{"compound": "tellurium trioxide", "space_group": "No. 52", "method": "DFT-LDA", "remark": "doubtful: it includes the strain energy of another functional's geometry", "energy relative to the R-3c phase [meV per atom]": 51.82}
{"compound": "lutetium(III) selenide", "space_group": "No. 11", "method": "WC", "remark": "doubtful: it includes the strain energy of another functional's geometry", "energy relative to the R-3c phase [meV per atom]": 19.39}